Computed values

DFT-HSE06 predicts that molybdenum on the aluminum site (12-fold site) in epsilon-Al8Fe5 (site fraction 1/16) (remark: doubtful: it includes the strain energy of another functional's geometry) has a substitution energy of 0.75 eV.

DFT-r2SCAN gives hydrogen on the oxygen site (4-fold site) in orthorhombic TiLaO3 (Pnma) (site fraction 1/24) a substitution energy of 5.65 eV.